First-principles data

| Crystal | System | Functional | Remark | Atomic s spin population ρs in the PAW sphere [electrons] | p-orbital spin population in the atom's PAW sphere [electrons] | on-site d spin population (PAW sphere) [electrons] |
|---|---|---|---|---|---|---|
| amorphous InGaZnO₄ (a-InGaZnO₄) | Ga atom (neighbours O at 1.87, 1.87 and 1.90 Å; H at 1.77 Å; nearest metal Zn at 2.90 Å; 1.74 Å from the defect) at an O vacancy holding one H (charge 0; as H on metal; the missing O was bonded to 3 In and 1 Ga; nearest metals Ga at 1.7 Å, In at 2.0 Å, In at 2.3 Å, In at 2.5 Å and Ga at 3.4 Å) | r2SCAN meta-GGA | a learned potential made the glass; this form is never the stable one in HSE06 | 0.033 | 0.058 | 0.011 |